{"compound": "InCdBiBr6", "space_group": "P312", "method": "PET-OMAD-S (machine-learned potential)", "formation energy [eV atom⁻¹]": -0.87}
{"compound": "Mn3Sn", "space_group": "Pm-3m", "method": "SevenNet-0 (machine-learned potential)", "remark": "not the ground state", "formation energy [eV atom⁻¹]": 0.14}